Simulation summary

When an aluminum atom occupying a gallium lattice site (Al$_{\mathrm{Ga}}$) in BaGa$_{2}$B$_{2}$O$_{7}$ in Cmcm, no. 63 (1 in 4) is calculated with HSE06, the length of lattice vector a is 11.76 Å, the b lattice parameter is 8.679 Å, the c-axis length is 5.808 Å, the mean dopant-site bond length (CN = 4) is 1.773 Å and the volumetric strain based on volume per atom is -1.045 %.